Computed values

r2SCAN run on tetragonal Sc₂HfCo₃ [P4/mmm] finished: interband ε2 (0.5 eV) = 26, interband ε2 (0.75 eV) = 10, interband ε2 (1 eV) = 11, interband ε2 (1.25 eV) = 12, interband ε2 (1.5 eV) = 13, interband ε2 (2 eV) = 14
r2SCAN run on rhombohedral LaAmO₄ [R3̄m] finished: interband ε2 (0.5 eV) = 9.9, interband ε2 (0.75 eV) = 3.1, interband ε2 (1 eV) = 5.3, interband ε2 (1.25 eV) = 3.9, interband ε2 (1.5 eV) = 6.1, interband ε2 (2 eV) = 4.4
r2SCAN run on La2RuZn3 [R-3m] finished: interband ε2 (0.5 eV) = 85, interband ε2 (0.75 eV) = 40, interband ε2 (1 eV) = 39, interband ε2 (1.25 eV) = 38, interband ε2 (1.5 eV) = 26, interband ε2 (2 eV) = 22
r2SCAN run on tetragonal Ba₂Zn₄GaAl₃ [P4̄m2] finished: interband ε2 (3 eV) = 14, interband ε2 (5 eV) = 4.7
r2SCAN run on V2Co2Pt [P4/mbm] finished: interband ε2 (3 eV) = 34, interband ε2 (5 eV) = 7.7
r2SCAN run on orthorhombic Y₂RhAuAl₄ [Amm2] finished: interband ε2 (0.5 eV) = 46, interband ε2 (0.75 eV) = 29, interband ε2 (1 eV) = 19, interband ε2 (1.25 eV) = 20, interband ε2 (1.5 eV) = 27, interband ε2 (2 eV) = 20
r2SCAN run on NbSb [P213] finished: interband ε2 (3 eV) = 14, interband ε2 (5 eV) = 15
r2SCAN run on monoclinic Mg₄Cu₂Zn₃ [C2/m] finished: interband ε2 (0.5 eV) = 73, interband ε2 (0.75 eV) = 47, interband ε2 (1 eV) = 36, interband ε2 (1.25 eV) = 32, interband ε2 (1.5 eV) = 28, interband ε2 (2 eV) = 22
r2SCAN run on YMgPt4Ga2 [R-3m] finished: interband ε2 (0.5 eV) = 74, interband ε2 (0.75 eV) = 58, interband ε2 (1 eV) = 44, interband ε2 (1.25 eV) = 38, interband ε2 (1.5 eV) = 25, interband ε2 (2 eV) = 17
r2SCAN run on cubic Ba₄CaSn₃O₁₂ [Im3̄m] finished: interband ε2 (3 eV) = 0.10, interband ε2 (5 eV) = 0.72
r2SCAN run on rhombohedral PtInGe [R3̄m] finished: interband ε2 (3 eV) = 14, interband ε2 (5 eV) = 6.9
r2SCAN run on rhombohedral Sr₂Au₁₅Sb₂ [R3̄m] finished: interband ε2 (3 eV) = 8.6, interband ε2 (5 eV) = 5.4
r2SCAN run on monoclinic Y₆SnP₂Se₃ [C2/m] finished: interband ε2 (3 eV) = 6.8, interband ε2 (5 eV) = 7.4
r2SCAN run on orthorhombic MoRh₂Pt [Amm2] finished: interband ε2 (3 eV) = 32, interband ε2 (5 eV) = 8.2
r2SCAN run on tetragonal BaNi₂P₄ [I4/mmm] finished: interband ε2 (0.5 eV) = 24, interband ε2 (0.75 eV) = 14, interband ε2 (1 eV) = 8.9, interband ε2 (1.25 eV) = 6.6, interband ε2 (1.5 eV) = 15, interband ε2 (2 eV) = 12
r2SCAN run on orthorhombic LaAgIn₂ [Cmcm] finished: interband ε2 (3 eV) = 14, interband ε2 (5 eV) = 5.3
r2SCAN run on hexagonal Zr₆CoSn₂ [P6̄2m] finished: interband ε2 (0.5 eV) = 44, interband ε2 (0.75 eV) = 26, interband ε2 (1 eV) = 25, interband ε2 (1.25 eV) = 27, interband ε2 (1.5 eV) = 27, interband ε2 (2 eV) = 18
r2SCAN run on Zr4AlSi [P4/mcc] finished: interband ε2 (3 eV) = 12, interband ε2 (5 eV) = 8.7
r2SCAN run on tetragonal Mg₃Zr₁₂Ti [P4/mmm] finished: interband ε2 (3 eV) = 16, interband ε2 (5 eV) = 5.8
r2SCAN+rVV10 run on orthorhombic Sr₂PdSb₃ [Pmm2] finished: interband ε2 (0.5 eV) = 18, interband ε2 (0.75 eV) = 18, interband ε2 (1 eV) = 21, interband ε2 (1.25 eV) = 24, interband ε2 (1.5 eV) = 23, interband ε2 (2 eV) = 19
r2SCAN+rVV10 run on monoclinic Sr₃Pd₂Bi₄ [C2/m] finished: interband ε2 (3 eV) = 11, interband ε2 (5 eV) = 6.7
r2SCAN+rVV10 run on orthorhombic Ba₆Au₂Zn [Fmmm] finished: interband ε2 (3 eV) = 5.6, interband ε2 (5 eV) = 3.5
r2SCAN run on orthorhombic La₂ZnGe₃ [Pmm2] finished: interband ε2 (3 eV) = 14, interband ε2 (5 eV) = 8.6
r2SCAN run on tetragonal Ba₂MgAu₄Ge₃ [P4̄m2] finished: interband ε2 (3 eV) = 12, interband ε2 (5 eV) = 6.0
r2SCAN run on tetragonal Nb₂IrAu [P4/mmm] finished: interband ε2 (3 eV) = 19, interband ε2 (5 eV) = 13
r2SCAN+rVV10 run on trigonal Ca₉Sb₃N₂ [P3̄m1] finished: interband ε2 (0.5 eV) = 15, interband ε2 (0.75 eV) = 5.8, interband ε2 (1 eV) = 2.0, interband ε2 (1.25 eV) = 2.2, interband ε2 (1.5 eV) = 6.2, interband ε2 (2 eV) = 3.4
r2SCAN run on rhombohedral Y₅S₄ [R3̄m] finished: interband ε2 (0.5 eV) = 87, interband ε2 (0.75 eV) = 55, interband ε2 (1 eV) = 26, interband ε2 (1.25 eV) = 17, interband ε2 (1.5 eV) = 10, interband ε2 (2 eV) = 4.5
r2SCAN run on tetragonal Sr₂CuZn₇ [P4̄m2] finished: interband ε2 (0.5 eV) = 59, interband ε2 (0.75 eV) = 42, interband ε2 (1 eV) = 34, interband ε2 (1.25 eV) = 33, interband ε2 (1.5 eV) = 27, interband ε2 (2 eV) = 13
r2SCAN run on tetragonal YIn₂Sn [I4̄m2] finished: interband ε2 (3 eV) = 14, interband ε2 (5 eV) = 5.2
r2SCAN run on La2AgAl [Pmm2] finished: interband ε2 (3 eV) = 11, interband ε2 (5 eV) = 5.8
r2SCAN run on tetragonal SrPt₂GaGe [P4/nmm] finished: interband ε2 (3 eV) = 6.6, interband ε2 (5 eV) = 5.1
r2SCAN run on tetragonal CaPdCuP₂ [I4̄m2] finished: interband ε2 (3 eV) = 7.6, interband ε2 (5 eV) = 7.9